1. Na4Pt2S2TeSe [Cm, no. 8]: HSE06 volume per atom 23.6 Å³/atom
2. RbCrS2 [R3m, no. 160], +2% biaxial strain in the (10-10) plane, other dimensions held: HSE06 mean NN distance 2.672 angstrom, min. S–1NN distance 2.466 angstrom, first-shell S bond distance (max.) 2.488 angstrom
3. B3AlAsSb3 [R3m]: PET-OMAD-S (machine-learned potential) min. optical phonon freq. at Γ (imag. as negative) 54.76 1/cm
4. MoCu [Pmma, no. 51]: HSE06 volume per atom 13.7 Å³/atom
5. monoclinic ScOF: r²SCAN static ε_r 12.3
6. AgCdAsS4 [I-4, no. 82], on the lattice of AgZnAsS4: GW (G₀W₀@r2SCAN) theoretical smallest direct gap 2.784 eV
7. isokite (CaMgPO4F), +3.38% shear strain between [100] and [010]: HSE06 theoretical band gap 7.71 eV
8. SrNa2SiS3Se [Cm, no. 8]: PBEsol volume per atom 22.4 Å³/atom